formula  symmetry  case  functional  remark  principal ⁷⁵As hyperfine value (smallest in size) [MHz]  principal ⁷⁵As hyperfine value (middle in size) [MHz]  principal ⁷⁵As hyperfine value (largest in size) [MHz]
zinc-blende GaAs  F-43m  Zn on Ga's site next to a vacancy of As, charge -1, spin 1/2, about Cs symmetry, nucleus: As with 4 Ga at 2.44 to 2.49 Å, 2.49 Å from the atom with the most spin, mean of 2 alike  HSE  this charge is never the stable one; the isotropic part lacks core polarization; in a test radical the isotropic part was over 25% off the all-electron value  108  112  162